Simulation summary

C14 Nb2Ni3Si, neutral silicon monovacancy (VSi), 36 atoms/cell
functional: r2SCAN meta-GGA
mean outward displacement of first-shell atoms from the defect site: -0.105 Å
displacement d_max of the most displaced host atom: 0.111 Å

Al2Hf2Ni3Pd (P-4m2, tetragonal), neutral antisite nickel on the hafnium sublattice (NiHf), 32 atoms/cell
functional: r2SCAN meta-GGA
mean outward displacement of first-shell atoms from the defect site: -0.073 Å
displacement d_max of the most displaced host atom: 0.352 Å

Co4TaZr (F-43m, cubic), neutral antisite tantalum on the zirconium sublattice (TaZr), 24 atoms/cell
functional: r2SCAN meta-GGA
mean outward displacement of first-shell atoms from the defect site: -0.032 Å
displacement d_max of the most displaced host atom: 0.110 Å

K4P2Pt (R-3m, rhombohedral), neutral antisite platinum on the phosphorus sublattice (PtP), 28 atoms/cell
functional: r2SCAN meta-GGA
mean outward displacement of first-shell atoms from the defect site: 0.130 Å
displacement d_max of the most displaced host atom: 0.130 Å